First-principles data

Within r2SCAN+rVV10, atomic F adsorbed on hydroxylated tetragonal SrTiO3(001), SrO-ended, with 3.3 OH that bridge two Sr and 3.3 lattice OH per nm² (adsorbate surface density 0.83 × 10¹⁸ m⁻²) (remark: the real surface's reconstruction is left out; the surface is metastable, as it has a lower form; a bond of the surface opens) is found to have a shortest adsorbate–surface F–Sr distance of 2.43 Å and a shortest hydrogen bond donated by surface O-H groups, H···F distance of 1.55 Å.